Calculated properties

- La3Te2S (space group I4/mmm, tetragonal): GGA-PBE (remark: doubtful: it includes the strain energy of another functional's geometry) alloy formation enthalpy from the Fm-3m parent compounds LaTe and LaS 57.10 meV/atom
- La3TeS2 (space group I4/mmm, tetragonal): WC (remark: doubtful: the cell and its end members may not have kept one structure) alloy formation enthalpy from the Fm-3m parent compounds LaTe and LaS 100.8 meV/atom